DFT results

When C9H14N2O6 (space group P2_1, monoclinic) is calculated with r²SCAN+rVV10, the enthalpy of formation is -0.5 eV/atom. We ran r²SCAN+U on Cd3CuF12Rb4 (space group I4/mmm, tetragonal) and found that its Cu magnetic moment is 0.82 μ_B. We ran r²SCAN+rVV10 on Br2Cs3I3Na2 (space group I4/mmm, tetragonal) and found that its VB1–VB2 splitting is 0.00 eV. We ran r²SCAN+rVV10 on Li2NpRb2Te4 (space group C2/m, monoclinic) and found that its distance to the convex hull is 2 meV per atom, its atomization energy per atom is 3.46 eV/atom, its ρ is 5.18 g/cm³ and its heat of formation with spin-orbit effects included is -1.252 eV/atom.